Computed values

| Compound | Case | Method | Maximum O-Cr-O angle [deg] |
|---|---|---|---|
| gaseous CrO2H(OiPr)⁻ | doublet, anion of: hydrido(isopropoxo)dioxochromium | ωB97X-D3(BJ) | 122 |